- t-phase Hf<sub>0.5</sub>Zr<sub>0.5</sub>O<sub>2</sub> (space group P42/nmc) with 12.5 cation% Ce, clamped to the polar phase's (111) plane at +2% biaxial strain, in its own lowest orientation, one quasi-random Hf14Zr14Ce4O64 cell: DFT-PBEsol (remark: not checked against measurements; the tetragonal cell is distorted, and is tetragonal only on average) shortest edge length of the pseudo-cubic unit cell 5.131 angstrom, b<sub>pc</sub> (a<sub>pc</sub> ≤ b<sub>pc</sub> ≤ c<sub>pc</sub>) 5.150 angstrom, longest pseudocubic lattice parameter 5.242 angstrom
- In<sub>3</sub>AlAs<sub>4</sub> [P-43m, No. 215], Sb<sub>Al</sub>, an ordered alloy: DFT-HSE06 (remark: spin-orbit coupling matters here, and is left out) (+2/+1) level relative to the valence band maximum 0.71 eV, (+2/+1) level's depth below the conduction band minimum 0.33 eV
- gas-phase ligand exchange Pt(CH3)2(cod) + Si2H6 → PtH(CH3)(cod) + CH3SiH2SiH3, cod: 1,5-cyclooctadiene: transition-state theory with Eckart tunneling on ωB97M-V//ωB97X-D3(BJ) (remark: not checked against measurements; part of the path wasn't followed, so the barrier may be higher) log10 of the ratio of reaction rate to collision rate at 100 °C in the high-pressure limit -13.9, log10 of the ratio of reaction rate to collision rate at 200 °C in the high-pressure limit -12.3, log10 of the ratio of reaction rate to collision rate at 300 °C in the high-pressure limit -11.3, log10 of the ratio of reaction rate to collision rate at 400 °C in the high-pressure limit -10.5
- C<sub>2</sub>H<sub>5</sub>(ads) → CH<sub>3</sub>(ads) + CH<sub>2</sub>(ads) on Ru(10-15): RPBE//rev-vdW-DF2 reaction barrier measured from the adsorbed reactant 1.03 eV